Calculated properties

LiPu3Cl8 (R-3m); r2SCAN+rVV10; site moments (Pu) 5.28 μB
GdLiP4O12 (C2/c, monoclinic); r²SCAN; site moments (Gd) 6.88 μB
FeCrLaC2 (I-4m2, tetragonal); r²SCAN; site moments (La) -0.10 μB; site moments (Cr) 1.27 μB; site moments (Fe) 1.56 μB; site moments (C) -0.11 μB
Pd9NiMn2 (P4/mmm, tetragonal); r²SCAN; site moments (Mn) 4.18 μB; site moments (Ni) 1.07 μB
PbMn3B4O12 (R32, rhombohedral); r2SCAN+U; site moments (Mn) 3.26 μB
Zn2Ni9Ca (P4/mbm, tetragonal); r²SCAN; site moments (Ca) -0.05 μB
Mn5Al2SiB2 (P4/mbm); r²SCAN; site moments (Al) -0.05 μB; site moments (Si) -0.07 μB; site moments (B) -0.13 μB
PdNiCo2N (P4/mmm, tetragonal); r²SCAN; site moments (Co) 1.80 μB; site moments (Ni) 0.61 μB; site moments (Pd) 0.23 μB; site moments (N) 0.13 μB